Crystal; Case; Functional; Remark; Rh 3d5/2 core-electron binding energy (CEBE) from EF on a scale anchored to one measured line [eV]; Rh 3d5/2 relative binding energy (substrate line set to zero) [eV]
bare Rh(111); "surface Rh atom (bonded to H and 9 Rh; level with the adsorbate-free surface's top heavy atom; one of 3 alike) beside reacted HCl (split into Cl (on Rh) and H (on Rh)), coverage 1.01 per nm²"; RPBE ΔSCF on r2SCAN+rVV10 geometries; other products may be lower; 306.80; -0.42